When monoclinic cesium praseodymium thulium sulfide Cs3Pr2TmS6 [C2/m, #12] is calculated with r2SCAN+rVV10, the n-type DOS effective mass is 1.2 m0, the Nc at 300 K is 3.2e+19 cm⁻³, the gap to the next-higher conduction band is 0.50 eV, the valence-band hole effective mass is 1.1 m0, the hole density-of-states effective mass is 2.0 m0 and the valence band effective density of states Nv at 300 K is 6.8e+19 cm⁻³. When monoclinic calcium titanium oxide Ca2Ti3O8 [C2/m, #12] is calculated with r2SCAN meta-GGA, the n-type DOS effective mass is 3.4 m0, the Nc at 300 K is 1.6e+20 cm⁻³, the gap to the next-higher conduction band is 0.09 eV, the valence-band hole effective mass is 2.4 m0, the hole density-of-states effective mass is 5.5 m0 and the valence band effective density of states Nv at 300 K is 3.2e+20 cm⁻³. We ran r2SCAN+rVV10 on triclinic C13H17N3OS [P-1, #2] and found that its n-type DOS effective mass is 4.4 m0, its Nc at 300 K is 2.3e+20 cm⁻³, its gap to the next-higher conduction band is 0.18 eV, its valence-band hole effective mass is 4.6 m0, its hole density-of-states effective mass is 7.9 m0 and its valence band effective density of states Nv at 300 K is 5.5e+20 cm⁻³. We ran r2SCAN meta-GGA on monoclinic Cm5Ru2O12 [C2/m, #12] and found that its n-type DOS effective mass is 4.7 m0, its Nc at 300 K is 2.5e+20 cm⁻³, its energy separation to the next conduction band of the same spin is 0.01 eV, its valence-band hole effective mass is 3.9 m0, its hole density-of-states effective mass is 5.0 m0 and its valence band effective density of states Nv at 300 K is 2.8e+20 cm⁻³. We ran r2SCAN meta-GGA on hexagonal neodymium cobalt aluminum sulfide Nd3CoAlS7 [P63, #173] and found that its n-type DOS effective mass is 5.5 m0, its Nc at 300 K is 3.2e+20 cm⁻³, its energy separation to the next conduction band of the same spin is 0.40 eV, its valence-band hole effective mass is 6.3 m0, its hole density-of-states effective mass is 5.2 m0 and its valence band effective density of states Nv at 300 K is 3e+20 cm⁻³. When Na2SrThSe4 [P2/m] is calculated with r2SCAN+rVV10, the n-type DOS effective mass is 0.98 m0, the Nc at 300 K is 2.4e+19 cm⁻³, the gap to the next-higher conduction band is 0.82 eV, the valence-band hole effective mass is 1.7 m0, the hole density-of-states effective mass is 5.4 m0 and the valence band effective density of states Nv at 300 K is 3.1e+20 cm⁻³. We ran r2SCAN meta-GGA on trigonal magnesium zinc oxide MgZn7O8 [P3m1, #156] and found that its n-type DOS effective mass is 0.23 m0, its Nc at 300 K is 2.7e+18 cm⁻³, its gap to the next-higher conduction band is 4.42 eV, its valence-band hole effective mass is 2.0 m0, its hole density-of-states effective mass is 3.2 m0 and its valence band effective density of states Nv at 300 K is 1.4e+20 cm⁻³. We ran r2SCAN meta-GGA on tetragonal intermetallic Ta2RuPdSn2 [I-42d, #122] and found that its n-type DOS effective mass is 1.4 m0, its Nc at 300 K is 4.1e+19 cm⁻³, its gap to the next-higher conduction band is 0.00 eV, its valence-band hole effective mass is 1.4 m0, its hole density-of-states effective mass is 6.4 m0 and its valence band effective density of states Nv at 300 K is 4.1e+20 cm⁻³.